{"formula": "KNaCdTe2", "sg": "I-4m2", "xc": "DFT (LDA)", "softest optical mode frequency at q = 0 (negative if unstable) [1/cm]": 64.63}